Calculated properties

r²SCANh run on hexagonal BeNaP in P6_3/mmc finished: magnetization M = 0.00 μ_B/atom
r2SCAN run on cubic Y2CaS4 in Fd-3m finished: magnetization M = 0.00 μ_B/atom
r²SCAN+rVV10 run on KLi3Br4 in Pmn21 finished: magnetization M = 0.00 μ_B/atom
r²SCAN+rVV10 run on Cd3AsAt3 in Pm finished: magnetization M = 0.00 μ_B/atom